Simulation summary

CH3N* dissociation to CH3* + N* over the Ru/Si-terminated CsCl-type RuSi(110) slab by RPBE//rev-vdW-DF2 => activation barrier from the adsorbed reactant 1.92 eV
nickel disilicide (NiSi2), A-type step on the (111) surface, CaF2 type, unreconstructed, intact Si-Ni-Si terrace layer, step height 1 layer, vicinal plane (112), terrace width 8.8 Å, 3rd lowest-energy edge (PBEsol, midpoint μ), min. CN = 4 at Ni, ΔN_Si = −1 per period vs. bulk + terraces by LDA on rescaled PBEsol geometries (remark: rough, as it depends on the slab's thickness; such dipoles came out smaller than the few measured ones) => step dipole moment per period (positive if it lowers the work function) 0.006 D
wurtzite GaN alloyed with Lu at 16.7% of the cation sites, (0001) film, +2% epitaxial strain, one Ga40Lu8N48 SQS supercell, single-domain state by LDA (remark: not checked against measurements) => piezoelectric constant e33 1.77 C/m², piezoelectric constant e31 -0.43 C/m², piezoelectric constant e15 -0.20 C/m², piezoelectric constant e31,f of a clamped film -1.17 C/m²
CCCCC(ads) → CCCC(ads) + C(ads) on Ir(211) by rev-vdW-DF2 (remark: not checked against measurements) => reaction energy (each species adsorbed separately) -0.45 eV
reaction TiCp(NH)* → Ti(Cp)* + NH* on N/Ti-terminated TiN(100) by r2SCAN+rVV10//rev-vdW-DF2 (remark: this method puts whole depositions too far uphill) => reaction energy (each species adsorbed separately) 2.23 eV
amorphous Si3N4, surface groups: 4.3 NH2/nm² + 4.3 NH/nm², reaction [C2H3O2]* + Hf(OiPr)4 → OiPr* + [C2H3O2]Hf(OiPr)3 (Hf(OiPr)4 = tetraisopropoxohafnium) at a full inhibitor layer of acetic acid (bound by AcOH + NH2* → C2H3O2* + NH3; 4.3 per nm²), less one molecule per cell,, in-plane cell area 1.16 nm² by rev-vdW-DF2//r2SCAN+rVV10 (remark: not checked against measurements; from a constrained structure, not a true saddle; its edge-sharing tetrahedra may be unusually reactive; one patch of a glass that a learned potential made; the slab has a lower form) => transition-state energy (relative to the separated reactants) 0.85 eV
amorphous In-Ga-Zn oxide (In:Ga:Zn = 2:1:1), In atom (neighbours O at 2.08, 2.10, 2.12 and 2.14 Å; nearest metal Ga at 2.99 Å; 1.84 Å from the defect) at an O vacancy holding one H (charge 0; as H on metal; the missing O was bonded to 3 In and 1 Zn; nearest metals Ga at 1.7 Å, In at 1.8 Å, In at 2.3 Å, Zn at 2.9 Å and In at 3.6 Å) by LAK on r2SCAN geometries (remark: a learned potential made the glass; this form is never the stable one in HSE06) => net s spin on the atom (in its PAW sphere) 0.016 electrons, net p spin on the atom (in its PAW sphere) 0.018 electrons, net d spin on the atom (in its PAW sphere) 0.010 electrons
amorphous oxide with a metal composition of In:Ga:Zn = 2:3:1, O atom (bonded to 1 In, 1 Ga and 1 Zn; 3.28 Å from the defect) at an O vacancy holding one H (charge -1; as H on metal; the missing O was bonded to 1 In, 2 Ga and 1 Zn; nearest metals Zn at 1.5 Å, Ga at 1.8 Å, Ga at 2.1 Å, Zn at 2.6 Å and In at 3.6 Å) by HSE06 on r2SCAN geometries (remark: such values missed their lab check; a learned potential made the glass; metals trap two of the electrons, and in HSE06 such forms are almost never as stable as charge +1) => quadrupole coupling C_Q of ¹⁷O 5.71 MHz
amorphous In-Ga-Zn oxide (In:Ga:Zn = 1:1:2), O atom (bonded to 2 In and 2 Ga at 1.85 to 2.23 Å), defect-free, quenched sample 6 by r2SCAN with semicore states (remark: such values missed their lab check; a learned potential made the glass) => quadrupole coupling C_Q of ¹⁷O -1.19 MHz
Mg5In2 (space group Ibam), structure optimized with r2SCAN, axes chosen so that b > a > c by LAK => ballistic conductance per area (across the (001) plane) 0.471 ×10¹⁵ S/m², ballistic conductance per area (across the (100) plane) 0.475 ×10¹⁵ S/m², ballistic conductance per area (across the (010) plane) 0.509 ×10¹⁵ S/m², ballistic conductance per area (across the (110) plane) 0.495 ×10¹⁵ S/m², ballistic conductance per area (across the (101) plane) 0.491 ×10¹⁵ S/m², ballistic conductance per area (across the (011) plane) 0.476 ×10¹⁵ S/m²
bare Cu(111), reaction benzotriazole → C6H5N3* (with its ring open), 0.88 nm² cell by rev-vdW-DF2//r2SCAN+rVV10 (remark: not checked against measurements) => reaction energy (from the separated reactants to the adsorbed products) -0.32 eV
gas-phase monomerization of [AlBr3]2 by PBE0-D3(BJ)//ωB97X-D3(BJ) (remark: not checked against measurements) => bond dissociation energy at 0 K 1.32 eV